Simulation summary

DFT-LDA gives a neutral Sn vacancy (V_Sn) (next to 4 S and 2 Se) in a sheet of SnSSe (24-atom host supercell) an electron affinity χ of 5.49 eV. BEEF-vdW gives Y4Hf2AsP5 (C2/m) a calculated E_gap of 0.00 eV. DFT-LDA gives a sheet of HgB2C8N8 (P-3m1) (1 layer) an electron affinity χ of 4.95 eV. DFT (PBEsol) gives BaTiBi3 (P6_3/mmc) a formation energy of -0.49 eV atom⁻¹. HSE06 hybrid DFT predicts that NbW (Amm2) (remark: doubtful: it includes the strain energy of another functional's geometry) has a formation energy of -0.04 eV atom⁻¹. DFT-LDA predicts that Cs2IrCl4Br2(100) surface (I4/mmm) (3.7 Å thin film) has a density of electronic states g(E) within roughly 0.2 eV on either side of the Fermi level of 1.037 states/eV per atom, a spin polarization around the Fermi energy of -69.41 % and a highest spin moment of any atom of 0.561 μB. MS0 gives substitutional Nb on the Ta site (Nb_Ta) (next to 3 S and 3 Se) in Hf2Ta2SSe7 (P3m1) (sublattice concentration 1/6) a density of electronic states g(E) within roughly 0.4 eV on either side of the Fermi level of 0.346 states/eV per atom. r2SCAN meta-GGA gives MgIn2SnO6 (R3) an a of 5.388 Å and a c-axis lattice parameter of 14.31 Å. mTASK gives a 2D form of TaOI2 (C2/m) (layer count 1) an ionization energy of 5.19 eV. rev-vdW-DF2 predicts that Sb2Se5 (antimony pentaselenide) (C2/m) (remark: doubtful) has a mean nearest-neighbour (NN) spacing of 2.673 Å, an a of 13.81 Å and a c-axis lattice parameter of 8.308 Å. DFT (PBEsol) gives Sr3Pd7Al2 (R-3m) (remark: without LO-TO splitting) an ω_max(Γ) of 372 cm⁻¹. r2SCAN+D3(BJ)-ATM predicts that In substituting for Si (5-fold site) in SrCuSi3 (I4mm) (1 in 27) has a density of electronic states g(E) within roughly 0.4 eV on either side of the Fermi level of 0.205 states/eV per atom. PBEsol+DMFT gives VSnS2Se2 (P-3m1) a largest lasting magnetic moment of any d shell in the paramagnetic regime of 0.823 μB and a largest unscreened (instantaneous) d-shell local moment of 1.956 μB. SOGGA predicts that Y3AsS2(10-10) surface (P-3m1) (13.6 Å thin film) (remark: doubtful: it includes the strain energy of another functional's geometry) has a surface energy σ of 1.36 J/m2. HSE06 hybrid DFT predicts that IrPtGe2(010) surface (P2_1/m) (7.4 Å thin film) has a density of electronic states g(E) within roughly 0.2 eV on either side of the Fermi level of 0.365 states/eV per atom. DFT (PBEsol) predicts that substitutional La on the Zr site (La_Zr) in ZrW2O8 (zirconium tungstate) (Pmn2_1) (sublattice concentration 1/4) has an energy of substitution of 2.66 eV.